DFT-r2SCAN gives magnesium atom in place of aluminum at the Σ5 [001](210) symmetric tilt grain boundary in L12 Al3Sc (substituting for Al 1.3 Å from the boundary plane, one solute atom per 1.12 nm²) (remark: not checked against measurements) a ΔE_seg from a substitutional site in bulk Al3Sc (negative = attractive) of 0.14 eV.